{"compound": "Si-I", "system": "aluminum–nitrogen complex (Al_Si–N_Si), net spin 0 μB at charge 0 and 1 μB at charge -1", "method": "HSE06 + one-dimensional multiphonon theory", "remark": "such values missed their lab check badly, and real capture can be far faster", "electron trapping cross-section at 300 K, direct multiphonon mechanism, trap charge 0 before capture [cm²]": 1.8e-16, "electron trapping cross-section at 150 K, direct multiphonon mechanism, trap charge 0 before capture [cm²]": 6.4e-18, "electron trapping cross-section at 450 K, direct multiphonon mechanism, trap charge 0 before capture [cm²]": 5.4e-16, "Cn (300 K, direct multiphonon capture, defect charge q = 0 before capture) [cm³/s]": 3.8e-09, "Eσ for electron capture near 300 K, initial charge state q = 0 [eV]": 0.09}
{"compound": "monoclinic HfO2", "space_group": "P21/c", "system": "silicon–silicon complex (Si_Hf–Si_Hf), net spin 1 μB at charge -1 and 0 μB at charge -2", "method": "HISS + one-dimensional multiphonon theory with HSE06 coupling", "remark": "one charge is never the lowest (negative U); such values missed their lab check badly, and real capture can be far faster", "electron trapping cross-section at 300 K, direct multiphonon mechanism, trap charge -1 before capture [cm²]": 7.5e-17}
{"compound": "wurtzite AlN", "system": "gallium–vacancy complex (Ga_Al–V_N), net spin 0 μB at charge -1 and 1 μB at charge -2, in a metastable form at charge -1", "method": "DD-r²SCAN + one-dimensional multiphonon theory with HSE06 coupling", "remark": "a lower electronic state was found; other routes probably dominate; such values missed their lab check badly, and real capture can be far faster", "electron trapping cross-section at 300 K, direct multiphonon mechanism, trap charge -1 before capture [cm²]": 3.4e-19}
{"compound": "4H-SiC", "space_group": "P63mc", "system": "C on Si's site next to Mg on Si's site, on the quasi-cubic site of Si and the quasi-cubic site of Si, net spin 1 μB at charge -1 and 0 μB at charge -2", "method": "r²SCAN + one-dimensional multiphonon theory with HSE06 coupling", "remark": "other routes probably dominate; such values missed their lab check badly, and real capture can be far faster", "electron trapping cross-section at 300 K, direct multiphonon mechanism, trap charge -1 before capture [cm²]": 3.8e-21}
{"compound": "wurtzite GaN", "space_group": "P63mc", "system": "P on N's site next to interstitial Ga, net spin 1 μB at charge +2 and 0 μB at charge +1", "method": "r²SCAN + one-dimensional multiphonon theory with HSE06 coupling", "remark": "one charge is never the lowest (negative U); near or past the s-wave limit, so it only shows fast capture; such values missed their lab check badly, and real capture can be far faster", "electron trapping cross-section at 300 K, direct multiphonon mechanism, trap charge +2 before capture [cm²]": 7.6e-13}
{"compound": "corundum (Al2O3)", "system": "carbon–hydrogen complex (C_O–H_i), net spin 0 μB at charge +3 and 1 μB at charge +2, in a metastable form at charge +2", "method": "HSE06 + one-dimensional multiphonon theory", "remark": "it has rearranged away from the named sites; one charge is never the lowest (negative U); the carrier changes its orbital on the way; one vibration describes it poorly; from an extrapolated curve; such values missed their lab check badly, and real capture can be far faster", "electron trapping cross-section at 300 K, direct multiphonon mechanism, trap charge +3 before capture [cm²]": 5.1e-14, "electron trapping cross-section at 150 K, direct multiphonon mechanism, trap charge +3 before capture [cm²]": 9.6e-14, "electron trapping cross-section at 450 K, direct multiphonon mechanism, trap charge +3 before capture [cm²]": 3.9e-14, "Cn (300 K, direct multiphonon capture, defect charge q = +3 before capture) [cm³/s]": 9.6e-07, "Eσ for electron capture near 300 K, initial charge state q = +3 [eV]": -0.02}
{"compound": "InGaZnO4", "space_group": "P2/m", "system": "N on O's site next to interstitial H, with its cations ordered, on the O site with 2 Ga + 2 Zn neighbours at a mean 2.03 Å, net spin 1 μB at charge +3 and 0 μB at charge +2, in a metastable form at charge +2", "method": "HSE06 + one-dimensional multiphonon theory", "remark": "one charge is never the lowest (negative U); the pair isn't bound at some charges; the repulsion is overstated; such values missed their lab check badly, and real capture can be far faster", "direct NMP hole capture cross section, 300 K, charge state +2 [cm²]": 5.8e-22, "direct NMP hole capture cross section, 150 K, charge state +2 [cm²]": 7e-24, "direct NMP hole capture cross section, 450 K, charge state +2 [cm²]": 4.6e-21, "hole capture coefficient Cp at 300 K by direct multiphonon capture, initial charge state +2 [cm³/s]": 4.7e-15, "Ea of the hole-capture cross-section σp(T) around 300 K (initial charge state q = +2) [eV]": 0.14}
{"compound": "ZrHfO4", "space_group": "Pc", "system": "carbon–hydrogen complex (C_O–H_i), on the O site with 2 Hf + 2 Zr neighbours at a mean 2.19 Å, net spin 1 μB at charge 0 and 0 μB at charge -1, in a metastable form at charge 0", "method": "HSE06 + one-dimensional multiphonon theory", "remark": "one charge is never the lowest (negative U); such values missed their lab check badly, and real capture can be far faster", "electron trapping cross-section at 300 K, direct multiphonon mechanism, trap charge 0 before capture [cm²]": 2.9e-24, "electron trapping cross-section at 450 K, direct multiphonon mechanism, trap charge 0 before capture [cm²]": 8.6e-23, "Cn (300 K, direct multiphonon capture, defect charge q = 0 before capture) [cm³/s]": 2.6e-17, "Eσ for electron capture near 300 K, initial charge state q = 0 [eV]": 0.19}
{"compound": "rutile (TiO2)", "system": "platinum incorporated on the titanium sublattice (Pt_Ti), net spin 1 μB at charge +1 and 0 μB at charge 0", "method": "r²SCAN + one-dimensional multiphonon theory with HSE06 coupling", "remark": "depends on the cell's size; other routes probably dominate; such values missed their lab check badly, and real capture can be far faster", "electron trapping cross-section at 300 K, direct multiphonon mechanism, trap charge +1 before capture [cm²]": 8.2e-23}
{"compound": "cubic In2O3", "system": "nitrogen–vacancy complex (N_O–V_In), on the In site with 6 O neighbours at a mean 2.19 Å, net spin 1 μB at charge +1 and 2 μB at charge 0, in a metastable form at charge +1", "method": "HSE06 + one-dimensional multiphonon theory", "remark": "one charge is never the lowest (negative U); other routes probably dominate; such values missed their lab check badly, and real capture can be far faster", "electron trapping cross-section at 300 K, direct multiphonon mechanism, trap charge +1 before capture [cm²]": 3.9e-17, "electron trapping cross-section at 150 K, direct multiphonon mechanism, trap charge +1 before capture [cm²]": 8.1e-18, "electron trapping cross-section at 450 K, direct multiphonon mechanism, trap charge +1 before capture [cm²]": 6.8e-17, "Cn (300 K, direct multiphonon capture, defect charge q = +1 before capture) [cm³/s]": 9.7e-10, "Eσ for electron capture near 300 K, initial charge state q = +1 [eV]": 0.05}
{"compound": "wurtzite ZnO", "system": "nitrogen–hydrogen complex (N_O–H_i), net spin 1 μB at charge +3 and 0 μB at charge +2", "method": "DD-r²SCAN + one-dimensional multiphonon theory with HSE06 coupling", "remark": "one charge is never the lowest (negative U); the pair isn't bound at some charges; the repulsion is overstated; such values missed their lab check badly, and real capture can be far faster", "direct NMP hole capture cross section, 300 K, charge state +2 [cm²]": 1.1e-20}
{"compound": "hexagonal La2O3", "space_group": "P-3m1", "system": "carbon incorporated on the oxygen sublattice (C_O), net spin 2 μB at charge 0 and 1 μB at charge -1", "method": "r²SCAN + one-dimensional multiphonon theory with HSE06 coupling", "remark": "such values missed their lab check badly, and real capture can be far faster", "electron trapping cross-section at 300 K, direct multiphonon mechanism, trap charge 0 before capture [cm²]": 1.6e-22}
{"compound": "zincblende ZnTe", "system": "tellurium-site vacancy (V_Te), net spin 0 μB at charge +2 and 1 μB at charge +1", "method": "HSE06 + one-dimensional multiphonon theory", "remark": "one charge is never the lowest (negative U); one vibration describes it poorly; such values missed their lab check badly, and real capture can be far faster", "direct NMP hole capture cross section, 300 K, charge state +1 [cm²]": 5.9e-18, "direct NMP hole capture cross section, 150 K, charge state +1 [cm²]": 1.2e-19, "direct NMP hole capture cross section, 450 K, charge state +1 [cm²]": 2.4e-17, "hole capture coefficient Cp at 300 K by direct multiphonon capture, initial charge state +1 [cm³/s]": 8.1e-11, "Ea of the hole-capture cross-section σp(T) around 300 K (initial charge state q = +1) [eV]": 0.11}
{"compound": "BN", "space_group": "F-43m", "system": "Cu-on-B substitution, spin-polarized, total moment 2 μB at charge state 0 and 1 μB at charge state -1, not the lowest-energy structure but a metastable one at charge state 0", "method": "r²SCAN + one-dimensional multiphonon theory with HSE06 coupling", "remark": "the carrier changes its orbital on the way; from an extrapolated curve; other routes probably dominate; such values missed their lab check badly, and real capture can be far faster", "direct NMP hole capture cross section, 300 K, charge state -1 [cm²]": 2.1e-18}
{"compound": "β-Si3N4", "system": "boron–carbon complex (B_Si–C_Si), net spin 1 μB at charge 0 and 0 μB at charge -1, in a metastable form at charge -1", "method": "HSE06 + one-dimensional multiphonon theory", "remark": "the pair isn't bound at some charges; from an extrapolated curve; near or past the s-wave limit, so it only shows fast capture; such values missed their lab check badly, and real capture can be far faster", "direct NMP hole capture cross section, 300 K, charge state -1 [cm²]": 1.5e-14, "direct NMP hole capture cross section, 150 K, charge state -1 [cm²]": 2.5e-14, "hole capture coefficient Cp at 300 K by direct multiphonon capture, initial charge state -1 [cm³/s]": 1.7e-07, "Ea of the hole-capture cross-section σp(T) around 300 K (initial charge state q = -1) [eV]": -0.01}
{"compound": "zinc-blende GaAs", "space_group": "F-43m", "system": "N on As's site next to a vacancy of As, net spin 0 μB at charge +1 and 1 μB at charge 0", "method": "DD-r²SCAN + one-dimensional multiphonon theory with HSE06 coupling", "remark": "one charge is never the lowest (negative U); from an extrapolated curve; such values missed their lab check badly, and real capture can be far faster", "electron trapping cross-section at 300 K, direct multiphonon mechanism, trap charge +1 before capture [cm²]": 3.7e-13}
{"compound": "zinc-blende ZnS", "space_group": "F-43m", "system": "N on S's site, net spin 1 μB at charge 0 and 0 μB at charge -1", "method": "HSE06 + one-dimensional multiphonon theory", "remark": "one vibration describes it poorly; from an extrapolated curve; near or past the s-wave limit, so it only shows fast capture; such values missed their lab check badly, and real capture can be far faster", "direct NMP hole capture cross section, 300 K, charge state -1 [cm²]": 3.5e-13, "direct NMP hole capture cross section, 150 K, charge state -1 [cm²]": 3.8e-13, "direct NMP hole capture cross section, 450 K, charge state -1 [cm²]": 3e-13, "hole capture coefficient Cp at 300 K by direct multiphonon capture, initial charge state -1 [cm³/s]": 4e-06, "Ea of the hole-capture cross-section σp(T) around 300 K (initial charge state q = -1) [eV]": -0.01}